First-principles data

DFT-r2SCAN run on SnAuCu (No. 139) finished: volume per atom = 18.1 Å3/atom
DFT-HSE06 run on Fe8Sr8O23 (No. 139) finished: E_f = -2.12 eV atom⁻¹